Simulation summary

Crystal, Space group, Theory, Result
Cs3YPu2Se6, C2/m, r²SCAN+rVV10 shifted to the HSE06 gap, "long-wavelength index of refraction 2.21; ε_inf 4.86; index of refraction n for 589 nm light 2.33; Δn(λ → ∞) 0.133; refractive-index anisotropy at 589 nm 0.201; E_onset (direct absorption, α = 1/μm) 2.57 eV"
BaSrPdIn, R3m, r²SCAN+rVV10, net spin moment 0.03 Bohr magnetons per atom
Ag3Zn2Al3, P-1, r²SCAN, ε_2 at 3 eV excluding the intraband (Drude) term 11; ε_2 at 5 eV excluding the intraband (Drude) term 3.1
ScHfB4, Immm, r²SCAN, unscreened Drude plasma energy 5.44 eV; smallest principal Drude plasma energy ħω_p 5.25 eV; lowest-energy plasmon 1.44 eV; width of the transparent window on the high-energy side of the plasmon 0.00 eV; solar absorptance α_s (opaque) 50 %; daylight transmission at 10 nm thickness 32 %
ReOs3, P63/mmc, r²SCAN, Re ε_r at 633 nm wavelength 9.0; ε_2 at 633 nm 15
Ag2ZnGa, Imm2, r²SCAN, ε_2 at 0.5 eV excluding the intraband (Drude) term 54; ε_2 at 0.75 eV excluding the intraband (Drude) term 42; ε_2 at 1 eV excluding the intraband (Drude) term 26; ε_2 at 1.25 eV excluding the intraband (Drude) term 24; ε_2 at 1.5 eV excluding the intraband (Drude) term 24; ε_2 at 2 eV excluding the intraband (Drude) term 25
TlHgNpBr6, P312, r²SCAN+rVV10 shifted to the HSE06 gap, refractive index perpendicular to the c axis at 589 nm 2.29; index of refraction along c at a wavelength of 589 nm 2.96
Cs2Ba(O2)2, I-42d, r²SCAN, G 13.3 GPa; modulus of elasticity in tension 34.8 GPa; Poisson ratio 0.31; volumetric mass density 4.84 g cm⁻³; bulk modulus (K) 29.9 GPa; universal anisotropic index 0.15
LaGaAl, P-6m2, r²SCAN, absorptive part ε_2 of the interband dielectric function averaged from 800 to 2500 nm 15
C14H14AgN5O2, P2/c, r²SCAN+rVV10, N 2p orbital occupancy per atom 3.2; band center ε_2p − E_VBM of occupied N states -4.89 eV; H 1s orbital occupancy per atom 0.7; band center ε_1s − E_VBM of occupied H states -6.19 eV
Rh5Zn4Si, P4/mmm, r²SCAN, Rh 4d partial density of states at the Fermi level per eV per Rh atom 0.45; Zn 3d partial density of states at the Fermi level per eV per Zn atom 0.016; Si 3p partial density of states at the Fermi level per eV per Si atom 0.11
CsAuI2Br, I4/mmm, r²SCAN+rVV10, electron DOS effective mass 1.4 m0; effective density of states in the conduction band at 300 K 4e+19 cm^-3; energy distance from the lowest conduction band to the next 2.01 eV; valence-band hole effective mass 0.19 m0; valence-band density-of-states effective mass 0.84 m0; hole effective density of states (Nv) at 300 K 1.9e+19 cm^-3
MgMn3Fe3P4, P-6m2, r²SCAN, mean atomic volume 12.7 Å3/atom
SrAuGe, P63/mmc, r²SCAN, density of states at the Fermi level 0.51 per eV per atom
TaNb14Sn, P4/mmm, r²SCAN, density of states at the Fermi level 1.14 per eV per atom
Ba5Ga6H2, P-3c1, HSE, calculated direct band gap 0.96 eV; calculated energy gap including spin-orbit interaction 0.78 eV